DFT results

## B$_2$Nb$_2$W in P4/mbm, partner: Cu(001)
r2SCAN meta-GGA results
r²SCAN adhesion energy per unit area on copper (001): 3.41 J/m2
adhesion-to-cohesion ratio for contact with copper (001) at the r²SCAN level: 0.98
r2SCAN interface energy with Cu(001): 1.56 J/m2